Formula & Symmetry & Functional & Lowest optical phonon frequency at Γ (imaginary shown as negative) [1/cm] & ρ$_{ph}$(300 K) in the ab plane [uOhm cm] & Phonon-induced electrical resistivity in the c direction at room temperature [uOhm cm] & λ$_e$-ph & Electron mean free path (EMFP) at room temperature [nm] \\
\hline
hexagonal TaAuCu & P-6m2 & PBEsol & 77.63 & 33.37 & 5.880 & 0.260 & 10.55 \\